First-principles data

At the r2SCAN on HSE06 geometries level, an arsenic atom occupying a silicon lattice site adjacent to a zirconium atom occupying a silicon lattice site (As_{Si}–Zr_{Si}) in quartz (silica) in No. 154 (charge state 0, total spin 1/2, approximate point group C1) (remark: this charge is never the stable one) shows a summed spin population Σρ(As) of 0.42 electrons, a summed spin population Σρ(O) of 0.56 electrons, a summed spin population Σρ(Si) of 0.02 electrons and a summed spin population Σρ(Zr) of 0.00 electrons.